At the r2SCAN+rVV10 level, a short-circuited Ru(0001)/ZrO2(001)/Ru(0001) capacitor with a polar Pca2_1 film (8 cation planes thick, hcp Ru strained to fit the film, abrupt single-domain model, polarization counted from cubic fluorite, at the interface that the polarization points toward) (remark: not checked against measurements; the electrode is strained by up to 5.5%) shows an areal density of contacts between oxygen in the film and ruthenium in the electrode of 7.5 per nm², a d_min(O_film–Ru_electrode) of 2.14 Å, an avg. contact length, film O to electrode Ru of 2.18 Å, an areal density of contacts between zirconium in the film and ruthenium in the electrode of 35.0 per nm², a d_min(Zr_film–Ru_electrode) of 2.69 Å and an avg. contact length, film Zr to electrode Ru of 3.28 Å.
At the r2SCAN+rVV10 level, a short-circuited Ru(0001)/Hf0.5Zr0.5O2(111)/Ru(0001) capacitor with a polar Pca2_1 film (6 cation planes thick, ordered alloy, hcp Ru strained to fit the film, abrupt single-domain model, polarization counted from cubic fluorite, with La in place of all the outermost cations and 1/2 O removed for each outermost cation at its top interface, polarized toward the top interface, at the interface that the polarization points toward) (remark: not checked against measurements; the film reconstructed here) shows an areal density of contacts between oxygen in the film and ruthenium in the electrode of 6.6 per nm², a d_min(O_film–Ru_electrode) of 2.06 Å, an avg. contact length, film O to electrode Ru of 2.16 Å, an areal density of contacts between lanthanum in the film and ruthenium in the electrode of 39.8 per nm², a d_min(La_film–Ru_electrode) of 3.03 Å and an avg. contact length, film La to electrode Ru of 3.69 Å.